Computed values

AlSnSbO6 (space group No. 163); DFT (r2SCAN); absolute value of the nuclear quadrupole coupling constant of oxygen 6.57 MHz; highest-frequency O NQR line 1.80 MHz
LaHCl2 (space group No. 160); r²SCAN+rVV10 shifted to the HSE06 gap; long-wavelength limit of the optical refractive index n_∞ 1.92; electronic contribution to the dielectric constant 3.68; index of refraction n for 589 nm light 1.96; optical anisotropy Δn in the long-wavelength limit 0.127; Δn(589 nm) 0.141; Abbe coefficient 31
Fe (space group No. 63); DFT (r2SCAN); Fe 3d electron count per atom (filled states) 6.7; mean energy of the filled iron 3d states measured from the Fermi level -2.70 eV
K2Y4Cu4S9 (space group No. 12); DFT (r2SCAN); volume 21 A^3/atom
C14H12Cl2O2 (space group No. 2); r²SCAN+rVV10; shortest C–H distance 1.08 Å; shortest C–O distance 1.22 Å; smallest carbon–carbon separation d_min 1.36 Å; shortest C–Cl distance 1.75 Å
thortveitite-type Mn2P2O7 (space group No. 12); r²SCAN+U; heat of formation -2.5 eV atom⁻¹
Ti2PTe2 (space group No. 166); r²SCAN+rVV10; shortest Ti–P distance 2.48 Å; shortest Ti–Te distance 2.77 Å
CsMgAcF6 (space group No. 74); DFT (r2SCAN); non-SOC r2SCAN band gap 7.02 eV
La3AuSi3 (space group Imm2); DFT (r2SCAN); density of states at the Fermi energy 0.47 per eV per atom
Y4PdTe2Se (space group No. 10); r²SCAN+rVV10; elastic modulus c46 17.8 GPa
TlFeNpO6 (space group P-31c); r²SCAN+U; abs(m_spin) on Fe (SOC) 3.95 μ_B; abs(m_spin) on Np (SOC) 0.97 μ_B
Sb3O2S3 (space group I4/mmm); r²SCAN+rVV10; N_5s(E_F) of Sb in states/(eV·Sb atom) 0.007; N_5p(E_F) of Sb in states/(eV·Sb atom) 0.008; N_2p(E_F) of O in states/(eV·O atom) 0.008; N_3p(E_F) of S in states/(eV·S atom) 0.015